{"compound": "NbMo3Te8", "space_group": "No. 187", "method": "rev-vdW-DF2", "energy of formation [eV per atom]": -0.30}
{"compound": "ScCo6Ge6", "space_group": "No. 191", "method": "GGA-PBEsol", "energy of formation [eV per atom]": -0.35}
{"compound": "Ga2SbBr", "space_group": "Cm", "method": "GGA-PBEsol", "remark": "doubtful: it includes the strain energy of another functional's geometry", "energy of formation [eV per atom]": -0.23}
{"compound": "Cs2Pb2Cl3Br3", "space_group": "Pmmm", "method": "rSCAN", "remark": "doubtful: it includes the strain energy of another functional's geometry", "energy of formation [eV per atom]": -1.65}
{"compound": "ordered Mo5Ge1.5Si1.5", "space_group": "No. 42", "method": "PBE+D2", "remark": "doubtful: it includes the strain energy of another functional's geometry", "energy of formation [eV per atom]": -0.29}
{"compound": "MoSi", "space_group": "P213", "method": "DFT-LDA", "remark": "doubtful: it includes the strain energy of another functional's geometry", "energy of formation [eV per atom]": -0.42}
{"compound": "BaHfO2S", "space_group": "No. 123", "method": "GGA-PBE", "remark": "doubtful: it includes the strain energy of another functional's geometry", "energy of formation [eV per atom]": -2.72}
{"compound": "NiCuIn2", "space_group": "No. 12", "method": "PET-OMat-S (machine-learned potential)", "energy of formation [eV per atom]": -0.10}
{"compound": "Ca2CoPd2As4", "space_group": "No. 139", "method": "GGA-PBE", "energy of formation [eV per atom]": -0.71}
{"compound": "HfZrCN", "space_group": "No. 123", "method": "BLYP", "energy of formation [eV per atom]": -1.41}
{"compound": "WNbSe3Te", "space_group": "No. 156", "method": "rev-vdW-DF2", "energy of formation [eV per atom]": -0.58}
{"compound": "MnFeAlAs", "space_group": "No. 4", "method": "LAK", "remark": "doubtful: it includes the strain energy of another functional's geometry", "energy of formation [eV per atom]": 0.08}
{"compound": "CsCl-type HgMn", "space_group": "No. 221", "method": "GGA-PBE", "remark": "doubtful: it includes the strain energy of another functional's geometry", "energy of formation [eV per atom]": 0.32, "lab value": "formation enthalpy -1 kcal/mol"}
{"compound": "Al4Te2SeS", "space_group": "P3m1", "method": "PBEsol+D3", "remark": "doubtful: it includes the strain energy of another functional's geometry", "energy of formation [eV per atom]": -0.48}
{"compound": "ScPbAsBr2", "space_group": "No. 187", "method": "WC", "remark": "doubtful: it includes the strain energy of another functional's geometry", "energy of formation [eV per atom]": -0.62}
{"compound": "SnZrS2Se2", "space_group": "No. 156", "method": "r²SCAN+rVV10", "remark": "doubtful: it includes the strain energy of another functional's geometry", "energy of formation [eV per atom]": -1.10}